Formula, Space group, Case, Functional, Remark, Emission width at 0 K (electron capture at charge +2) [eV]
monoclinic HfO2, "P21/c, #14", "N substitutional on O (NO), O site type: 3 × Hf at mean 2.08 Å, spin polarization 1 μB at q = +2 and 0 μB at q = +1, metastable minimum used for q = +2", HSE, one charge is never the lowest (negative U); such values missed their lab check, 0.58